| Compound | Theory | Remark | Result |
|---|---|---|---|
| InAs(110) covered by Lu | r²SCAN with HSE06 band edges | this method failed a lab check: a barrier's change between two contacts on one III–V crystal; this method failed a lab check: a barrier's change between two nitrides or other such compounds on Si or Ge | Schottky barrier Φ$_{n}$ -0.392 eV; Schottky barrier Φ$_{p}$ 0.641 eV |
| hexagonal Ta$_{2}$AlC(0001) contact on cubic CaS(100) | r²SCAN+rVV10 with HSE06 band edges | this method failed a lab check: a barrier's change between two metals on one substrate | Schottky barrier Φ$_{n}$ 0.198 eV; Schottky barrier Φ$_{p}$ 3.20 eV |
| P6/mmm YSi2(10-10) on Pm-3m Ca3BiN(110) | r²SCAN+rVV10 with HSE06 band edges | this method failed a lab check: a barrier's change between two metals on one substrate | Schottky barrier Φ$_{n}$ 1.16 eV |
| Pm-3m ZrIr3(110) on F-43m AlP(110) | r²SCAN+rVV10 with HSE06 band edges | this method failed a lab check: a barrier's change between two metals on one substrate | Schottky barrier Φ$_{n}$ 0.763 eV; Schottky barrier Φ$_{p}$ 1.50 eV |
| fcc Cu(110) contact on rhombohedral KYS$_{2}$(10-14), fit 2 | r²SCAN+rVV10 with HSE06 band edges | this method failed a lab check: a barrier's change between two metals on one substrate | Schottky barrier Φ$_{n}$ 0.758 eV; Schottky barrier Φ$_{p}$ 2.49 eV |
| cubic ScPt(110) contact on cubic BeSe(110) | r²SCAN+rVV10 with HSE06 band edges | this method failed a lab check: a barrier's change between two metals on one substrate | Schottky barrier Φ$_{n}$ 1.07 eV; Schottky barrier Φ$_{p}$ 2.26 eV |
| fcc Au(111) contact on perovskite YCrO$_{3}$(100) | r²SCAN+rVV10 with HSE06 band edges | this method failed a lab check: a barrier's change between two metals on one substrate | Schottky barrier Φ$_{n}$ 2.40 eV; Schottky barrier Φ$_{p}$ 2.03 eV |
| fcc Au(111) contact on orthorhombic CsS(011) | r²SCAN+rVV10 with HSE06 band edges | this method failed a lab check: a barrier's change between two metals on one substrate | Schottky barrier Φ$_{n}$ 2.26 eV; Schottky barrier Φ$_{p}$ 0.441 eV |
| P213 CoSi(100) on I4/mmm Sr2ZnN2(001) | r²SCAN+rVV10 with HSE06 band edges | this method failed a lab check: a barrier's change between two metals on one substrate | Schottky barrier Φ$_{n}$ 0.949 eV; Schottky barrier Φ$_{p}$ 0.671 eV |
| fcc Ag(111) contact on emplectite BiCuS$_{2}$(001), fit 3 | r²SCAN+rVV10 with HSE06 band edges | this method failed a lab check: a barrier's change between two metals on one substrate | Schottky barrier Φ$_{n}$ -0.206 eV; Schottky barrier Φ$_{p}$ 1.41 eV |
| fcc Au(111) contact on orthorhombic Cs$_{2}$S$_{3}$(110) | r²SCAN+rVV10 with HSE06 band edges | this method failed a lab check: a barrier's change between two metals on one substrate | Schottky barrier Φ$_{n}$ 1.51 eV; Schottky barrier Φ$_{p}$ 0.904 eV |
| amorphous Hf0.6B0.4O1.8 on 4H-SiC | r²SCAN with hybrid band edges | a learned potential made the glass; this method failed a lab check: barrier for electrons | conduction band offset of Hf$_{0.6}$B$_{0.4}$O$_{1.8}$ with respect to 4H-SiC 1.33 eV |
| Na(100) [Im3̄m]/BaNiO₃(112̄0) [P6₃/mmc] | r²SCAN+rVV10 with HSE06 band edges | this method failed a lab check: a barrier's change between two metals on one substrate | Schottky barrier Φ$_{n}$ 0.420 eV; Schottky barrier Φ$_{p}$ 2.78 eV |
| hexagonal Nb$_{3}$Se$_{4}$(10-10) contact on cubic SiC$_{2}$N$_{4}$(100) | r²SCAN+rVV10 with HSE06 band edges | this method failed a lab check: a barrier's change between two metals on one substrate | Schottky barrier Φ$_{n}$ 2.79 eV; Schottky barrier Φ$_{p}$ 2.77 eV |
| fcc Pd(110) contact on rhombohedral SrNiF$_{6}$(11-20) | r²SCAN+rVV10 with HSE06 band edges | this method failed a lab check: a barrier's change between two metals on one substrate | Schottky barrier Φ$_{n}$ 0.532 eV; Schottky barrier Φ$_{p}$ 3.30 eV |
| P-3m1 Sc2C(0001) on P63/mmc SrCuAs(0001) | r²SCAN+rVV10 with HSE06 band edges | this method failed a lab check: a barrier's change between two metals on one substrate | Schottky barrier Φ$_{n}$ 0.774 eV; Schottky barrier Φ$_{p}$ -0.250 eV |
| hexagonal Mo$_{2}$GaC(0001) contact on chalcopyrite CuAlTe$_{2}$(103) | r²SCAN+rVV10 with HSE06 band edges | this method failed a lab check: a barrier's change between two metals on one substrate | Schottky barrier Φ$_{n}$ 1.68 eV; Schottky barrier Φ$_{p}$ 0.430 eV |
| TiSe$_{2}$–ML α-In$_{2}$Se$_{3}$ (tetrahedral In down) interface | r²SCAN+rVV10 with HSE06 band edges | this method failed a lab check: a barrier's change between two contacts, against spectra | Schottky barrier Φ$_{n}$ 1.28 eV; Schottky barrier Φ$_{p}$ 0.255 eV |
| hexagonal Co(10-11) contact on orthorhombic YAlO$_{3}$(110) | r²SCAN+rVV10 with HSE06 band edges | this method failed a lab check: a barrier's change between two metals on one substrate | Schottky barrier Φ$_{n}$ 3.16 eV; Schottky barrier Φ$_{p}$ 4.20 eV |
| SiGe(110) covered by BaGe | r²SCAN with HSE06 band edges | - | Schottky barrier Φ$_{n}$ 0.802 eV; Schottky barrier Φ$_{p}$ 0.232 eV |
| Ir(111) on TiO2(101) (rutile structure) | r²SCAN+rVV10 with HSE06 band edges | - | Schottky barrier Φ$_{n}$ 0.955 eV |
| GaAs(001) covered by Ti$_{5}$Ge$_{3}$ | r²SCAN with HSE06 band edges | this method failed a lab check: a barrier's change between two contacts on one III–V crystal; this method failed a lab check: a barrier's change between two nitrides or other such compounds on Si or Ge | Schottky barrier Φ$_{n}$ 0.704 eV; Schottky barrier Φ$_{p}$ 0.521 eV |
| tetragonal W$_{5}$Si$_{3}$(101) contact on monoclinic Te$_{2}$O$_{5}$(001) | r²SCAN+rVV10 with HSE06 band edges | this method failed a lab check: a barrier's change between two metals on one substrate | Schottky barrier Φ$_{n}$ 0.834 eV; Schottky barrier Φ$_{p}$ 2.50 eV |
| Bi(0001)–ML GeSe interface | r²SCAN+rVV10 with HSE06 band edges | this method failed a lab check: a barrier's change between two contacts, against spectra | Schottky barrier Φ$_{n}$ 0.986 eV; Schottky barrier Φ$_{p}$ 0.884 eV |